* CoPdNi (space group P3m1), (11-20) surface, 7.8 Å film: DFT (r2SCAN) magnetic moment 1.03 μB/atom
* MgGeO3 (space group No. 12): SevenNet-l3i5+D3(BJ) (machine-learned potential) isotropic shear modulus μ (Hill approximation) 33.15 GPa, polycrystalline Young's modulus (Hill) 91.99 GPa